Simulation summary

We ran r²SCAN on Ba$_3$Rh$_5$Ir (P$\bar{3}$m1) and found that its ΔE$_f$ is -0.15 eV per atom. We ran r2SCAN+U on BaCrO$_2$ (P4/mmm) and found that its net magnetic moment μ is 0.00 μB per atom. When CoSbTe (P2$_1$3) is calculated with r²SCAN, the density ρ is 8.39 g/cc and the cohesive energy is 3.32 eV per atom. Measurements on CoSbTe (marcasite type, Pnnm) find a density of 8.11 g/cm³ (298 K, X-ray density). We ran r²SCAN on Ba2CoSbO6 (I4/mmm) and found that its density ρ is 6.84 g/cc and its cohesive energy is 5.04 eV per atom. When Ra2LuPaO6 (C2/m) is calculated with r²SCAN, the net magnetic moment μ is 0.00 μB per atom. When KPtIn$_2$ (Cmcm) is calculated with r²SCAN, the net magnetic moment μ is 0.00 μB per atom. When TeO2 (P3121) is calculated with r2SCANh, the net magnetic moment μ is 0.00 μB per atom. When Li$_5$Fe$_4$MoO$_{10}$ (C2/m) is calculated with r2SCAN+U, the maximum atomic magnetic moment μ$_{max}$ is 3.98 μB, the magnetisation μ$_{0M}$ is 1.08 T and the E(lowest non-FM order) − E(FM) is -68 meV per magnetic atom. When FeGa$_2$ (I4/mmm) is calculated with r²SCAN, the maximum atomic magnetic moment μ$_{max}$ is 2.41 μB, the magnetisation μ$_{0M}$ is 0.00 T, the abs(P(E$_F$)) is 0.0 % and the E(lowest non-FM order) − E(FM) is -21 meV per magnetic atom. When Mn$_2$TiTcO$_6$ (P$\bar{1}$) is calculated with r2SCAN+U, the calculated electronic band gap is 1.52 eV. When BaRhSi (P4/nmm) is calculated with GGA-PBE, the ΔE$_f$ is -0.77 eV per atom. We ran r²SCAN on CaLaBi (I4/mmm) and found that its net magnetic moment μ is 0.00 μB per atom.